Calculated properties

HSE06 run on CdIn7 [Fm-3m] finished: computed bandgap energy = 0.0 eV
r2SCAN run on CuHgInTe3 [Cm] finished: ΔH_f = -0.3 eV/atom
PBEsol run on Li2SrO2 [P-3m1] finished: V/N = 12 Å³ per atom
MS2 run on Ca2Ir3As4 [P4mm], +0.75% uniaxial strain along [001] (remark: doubtful) finished: density of states N(E) averaged over approximately E_F ± 0.2 eV = 0.393 states/eV per atom